Simulation summary

Crystal; Symmetry; Case; Method; Result
PdAu2; Immm, no. 71; -; r2SCAN; net magnetic moment 0.00 μB/atom
YCoGe2; Cmcm, no. 63; (131) surface, spin-restricted; r2SCAN; work function 4.13 eV
MnZrN; P4/nmm, no. 129; -; r2SCAN; "density 6.86 g/cm³; energy above competing phases 79 meV/atom; cohesive energy 5.79 eV/atom; states at Fermi level 0.49 per eV per atom"
NaMoO3; Cmcm, no. 63; (151) surface; r2SCAN; surface energy 0.77 J/m2
Cs2Te2; Pbam, no. 55; -; G0W0@r2SCAN (with r2SCAN's spin-orbit coupling added); "computed least direct gap by G0W0 with spin-orbit coupling 2.56 eV; computed excess of the least direct gap over the band gap by G0W0 with spin-orbit coupling 0.07 eV"
Ca2BiSbO6; R3, no. 146; -; r2SCAN; formation energy -2.26 eV/atom
Ti2Ru3Sb; P-3m1, no. 164; -; r2SCAN; "density 9.56 g/cm³; energy above competing phases 51 meV/atom; cohesive energy 5.74 eV/atom; states at Fermi level 0.60 per eV per atom"
CaEu2Ag2; Cmmm, no. 65; -; r2SCAN; "density 5.81 g/cm³; energy above competing phases 25 meV/atom; cohesive energy 2.67 eV/atom; states at Fermi level 0.65 per eV per atom"
Nb13Co11Ge12; Pm, no. 6; compare: mixture; RPBE; "volume in RPBE 14.79 Å³ per atom; formation energy in RPBE -0.395 eV per atom; largest moment on an atom in RPBE 0.00 μB"
Sb2SeS2; C2/m, no. 12; (100) surface; r2SCAN+rVV10; ionization energy 5.63 eV
Ba4Sr4Y4Al3SiO17N2F; Cm, no. 8; -; r2SCAN; energy above competing phases 55 meV/atom
Na3BO3; P21/c, no. 14; (10-2) surface; r2SCAN; surface energy 0.57 J/m2